Computed values

- HgCdZn$_{2}$Te$_{3}$Se (Cm): PBEsol directional harmonic mean hole mass ⟨1/m$_{h}$*⟩⁻¹ 0.088 m_0, ΔE$_{mix}$ vs. I$\bar{4}$2m Zn$_{2}$CdHgSe$_{4}$ and I$\bar{4}$2m Zn$_{2}$CdHgTe$_{4}$ 7.492 meV atom⁻¹
- Bi$_{2}$CaO$_{6}$ (P$\bar{3}$1m): SCAN+rVV10 directional harmonic mean hole mass ⟨1/m$_{h}$*⟩⁻¹ 3.666 m_0
- AlAuS$_{2}$ (R$\bar{3}$m): TASK directional harmonic mean hole mass ⟨1/m$_{h}$*⟩⁻¹ 0.635 m_0
- Hg$_{2}$CdSnSe$_{4}$ (I$\bar{4}$2m): WC directional harmonic mean hole mass ⟨1/m$_{h}$*⟩⁻¹ 0.708 m_0
- Al3In5O12 (Imm2): r2SCAN+D3(BJ) directional harmonic mean hole mass ⟨1/m$_{h}$*⟩⁻¹ 2.132 m_0
- BaKSb (F$\bar{4}$3m): r²SCAN (remark: doubtful) directional harmonic mean hole mass ⟨1/m$_{h}$*⟩⁻¹ 1.188 m_0
- SnGeSe$_{2}$S (P2$_{1}$): rev-vdW-DF2 directional harmonic mean hole mass ⟨1/m$_{h}$*⟩⁻¹ 0.716 m_0, ΔE$_{mix}$ vs. P21/c SnGeSe$_{3}$ and P21/c SnGeS$_{3}$ 5.982 meV atom⁻¹
- Sb2S3 (P21/m), sheet, 3 layers: LDA directional harmonic mean hole mass ⟨1/m$_{h}$*⟩⁻¹ 1.060 m_0
- Ni2V2O7 (C2/m): r2SCAN+rVV10 (remark: doubtful) directional harmonic mean hole mass ⟨1/m$_{h}$*⟩⁻¹ 1.206 m_0
- boron monoselenide (R3m), sheet, 1-layer: rVV10 directional harmonic mean hole mass ⟨1/m$_{h}$*⟩⁻¹ 0.217 m_0
- PbLi$_{2}$GeCl$_{6}$ (R3): PBEsol directional harmonic mean hole mass ⟨1/m$_{h}$*⟩⁻¹ 2.884 m_0, Hill shear modulus 8.25 GPa, Young's modulus (Voigt–Reuss–Hill average) 21.67 GPa, elastic tensor component C$_{11}$ 33.34 GPa, elastic tensor component C$_{12}$ 19.03 GPa, elastic tensor component C$_{13}$ 11.44 GPa
- Ba$_{2}$CP$_{2}$Br$_{2}$ (C2/m): GLLB-SC (remark: doubtful) directional harmonic mean hole mass ⟨1/m$_{h}$*⟩⁻¹ 1.003 m_0